Computed values

FeIr3 (space group Pm-3m) by r²SCAN -> mass density 19.05 g/cc, energy relative to competing phases 31 meV/atom, crystal binding energy relative to isolated atoms 6.59 eV atom⁻¹, electronic DOS g(EF) 0.93 per eV per atom; vs expt.: density 19.3 g/cm³ (chengdeite, X-ray density)
HfSi2O6 (space group C2/c) by r²SCAN -> mass density 4.82 g/cc, energy relative to competing phases 53 meV/atom, crystal binding energy relative to isolated atoms 6.89 eV atom⁻¹
ThMgSi2 (space group I41/amd) by r²SCAN -> mass density 6.29 g/cc, energy relative to competing phases -7 meV/atom, crystal binding energy relative to isolated atoms 4.77 eV atom⁻¹, electronic DOS g(EF) 0.60 per eV per atom
Cu2HgGeSe2S2 (space group C2) by r2SCAN+rVV10 -> mass density 6.10 g/cc, energy relative to competing phases 20 meV/atom, crystal binding energy relative to isolated atoms 3.41 eV atom⁻¹
Ba4Ga3Si (space group Pmm2), non-spin-polarized by r²SCAN -> mass density 4.71 g/cc, crystal binding energy relative to isolated atoms 3.13 eV atom⁻¹, electronic DOS g(EF) 1.043 per eV per atom
LiTaO2 (space group R3m) by r²SCAN -> mass density 9.53 g/cc, energy relative to competing phases 26 meV/atom, crystal binding energy relative to isolated atoms 6.34 eV atom⁻¹
CaIn (space group Pm-3m) by r²SCAN -> mass density 4.55 g/cc, energy relative to competing phases 7 meV/atom, crystal binding energy relative to isolated atoms 2.82 eV atom⁻¹, electronic DOS g(EF) 0.43 per eV per atom
ziesite (copper pyrovanadate) by r²SCAN -> mass density 3.87 g/cc, energy relative to competing phases -7 meV/atom, crystal binding energy relative to isolated atoms 5.25 eV atom⁻¹; vs expt.: density 3.869 g/cm³ (β (ziesite), calculated from X-ray cell)